1. Tl3AsSe3 (R3m), neutral As vacancy, 28-atom cell: PBE calculated width of the largest electronic gap close to EF 0.670 eV, calculated occupied-unoccupied gap 0.000 eV [observed: undoped Tl3AsSe3 (R3m): band gap 1.3 eV]
2. In2HfSiO7 (#8): PBE E_f -2.39 eV atom⁻¹
3. ZrTa2C3 (P-3m1): AM05 N(E) within ~0.4 eV of EF 0.281 states/eV per atom
4. ordered WS1.5Se0.5 (#8), freestanding sheet, layer count 1: r2SCAN (remark: doubtful) electron affinity 3.56 eV
5. Ta6SnPb (#200), neutral V(Pb), 32-atom cell, μi = μi(pure element): PET-OMat-S (machine-learned potential) formation enthalpy 2.61 eV
6. (11-20) AgAuIn2O4 surface (#187), slab thickness = 8.2 Å: r2SCAN electron affinity 4.45 eV
7. Cd2ZnS2Se (I-4m2), neutral Cd vacancy, 30-atom cell: PBEsol calculated width of the largest electronic gap close to EF 0.886 eV, calculated occupied-unoccupied gap 0.886 eV
8. (11-20) TiNiSi4 surface (#166), slab thickness = 5.5 Å: PBEsol work function φ 4.69 eV